First-principles data

| Compound | System | Method | Remark | Si IAO charge (ground state) [e] |
|---|---|---|---|---|
| Si3N4/Si(111) interface | Si atom (bonded to 4 N at 1.65 to 1.88 Å; 1.6 Å from the defect's centre; 1.5 Å into the amorphous Si3N4 from the interface) at an N dangling bond (backed by two Si) (charge -1; 0.8 Å into the amorphous Si3N4 from the interface) in a stack | HSE06 hybrid DFT | one small model of the interface | 1.40 |
| HfO2/SiO2 on Si0.75Ge0.25(001) strained to Si | Si atom (bonded to 1 O at 1.67 Å, 2 Si at 2.38 to 2.50 Å and 1 Ge at 2.46 Å; 1.3 Å from the defect's centre; 0.2 Å into the Si0.75Ge0.25 from the Si0.75Ge0.25/SiO2 interface at the channel's upper face) at an O vacancy (charge 0; at the Si0.75Ge0.25/SiO2 interface at the channel's upper face) in a stack | HSE06 hybrid DFT | one small model of the interface; the alloy is an ordered stand-in | 0.57 |
| 4H-SiC with SiO2 films on its polar faces (model 3) | Si atom (bonded to 4 C at 1.88 to 1.89 Å; 6.4 Å into the 4H-SiC from the interface at the C face (000-1) of 4H-SiC) in a stack | HSE06 hybrid DFT | one small model of the interface | 1.07 |
| amorphous Al2O3 film on amorphous SiO2 | Si atom (bonded to 4 O at 1.58 to 1.78 Å; 2.9 Å from the defect's centre; 0.5 Å into the amorphous SiO2 from the interface) at an O vacancy (charge +2; 1.7 Å into the amorphous SiO2 from the interface) in a stack | HSE06 hybrid DFT | one small model of the interface; atoms move off their sites; not converged with the cell's size | 1.79 |